First-principles data

| Compound | Symmetry | Case | Functional | Remark | Result |
|---|---|---|---|---|---|
| Zn(NH3)CO3 | Pna21 | Li on Zn's site | r2SCAN+rVV10 with HSE06 band edges | further charges may be stable | acceptor ionization energy (0/-) 2.16 eV; (0/-) defect level below the bottom of the conduction band 3.64 eV |
| Cu-Ag compound Cu7Ag | P4/mmm, no. 123 | (101) slab, outermost layer half a layer of Cu, subsurface Cu, Cu, Cu and Ag | r2SCAN meta-GGA | - | specific surface energy 1.62 J/m2 |
| Cd2SiAs4 | Pnma | Sn on As's site, site 4c at 0.11 0.25 0.43, in the growth that favours it most | r2SCAN with HSE06 band edges | - | formation energy in the 0 charge state with the Fermi level at the valence band maximum 1.06 eV; formation energy in the -1 charge state with the Fermi level at the valence band maximum 1.08 eV |
| C2H5AgN2O5 | P21/c | (100) surface, ending in H (out of CH2) over H, H, C, N, O, CH (out of CH2) and H, from the bulk band edges | HSE06 hybrid DFT | - | EA 1.41 eV |